Calculated properties

* amorphous InGaZnO4, O atom (bonded to 2 In and 2 Zn; 3.12 Å from the defect) at an O vacancy (charge 0; the missing O was bonded to 1 In and 2 Ga; nearest metals Ga at 1.6 Å, Ga at 1.8 Å, In at 2.3 Å, Zn at 2.9 Å and Zn at 3.0 Å): LAK on r2SCAN geometries (remark: such values missed their lab check; a learned potential made the glass) quadrupole coupling C_Q of ¹⁷O 1.85 MHz